DFT results

| crystal | system | functional | remark | result |
|---|---|---|---|---|
| otherwise H-saturated Si(110) surface | band of the bend of SiH bonded to three Si (mixed with the wag of PH2 bonded to Si; 7 modes per cell) at the reacting site after the step PH3(g) → PH2* + H* (at two bonded surface atoms (bare Si and bare Si)), in-plane cell area of 1.3 nm² | r2SCAN+rVV10 | the product may have lower forms | lower end of the band's harmonic frequency range 608 cm^-1; ω_harm (highest mode of the band) 655 cm^-1; band position in the harmonic approximation with the electric vector perpendicular to the surface 626 cm^-1; harmonic frequency for in-plane polarization 632 cm^-1 |
| α-cristobalite SiO2(101) with 4.9 Si-CH3 per nm² | band of the umbrella of CH3 bonded to Si (mixed with the Si-C stretch of CH3 bonded to Si; 8 modes per cell), in-plane cell area of 1.6 nm² | r2SCAN+rVV10 | such values missed their lab check in r2SCAN+rVV10 | lower end of the band's harmonic frequency range 1264 cm^-1; ω_harm (highest mode of the band) 1284 cm^-1; band position in the harmonic approximation with the electric vector perpendicular to the surface 1284 cm^-1; harmonic frequency for in-plane polarization 1264 cm^-1 |
| β-Si3N4(0001) with surface densities of 6.0 nm⁻² for NH2 and 6.0 nm⁻² for NH | band of the symmetric N-H stretch of weakly hydrogen-bonded NH2 bonded to Si (the higher in wavenumber of 2 such; 3 modes per cell) at the reacting site after the step N-H* + MoCl5 → N-MoCl4* + HCl, in-plane cell area of 1.5 nm² | r2SCAN+rVV10 | such values missed their lab check in r2SCAN+rVV10; the product may have lower forms | lower end of the band's harmonic frequency range 3505 cm^-1; ω_harm (highest mode of the band) 3535 cm^-1 |
| otherwise H-saturated Ge(110) surface | band of the antisymmetric C-H stretch of CH3 bonded to Si (2 modes per cell) at the reacting site after the step SiH3CH3(g) → SiH2CH3* + H* (at two bonded surface atoms (bare Ge and bare Ge)), in-plane cell area of 1.4 nm² | r2SCAN+rVV10 | the product may have lower forms | lower end of the band's harmonic frequency range 3101 cm^-1; ω_harm (highest mode of the band) 3105 cm^-1 |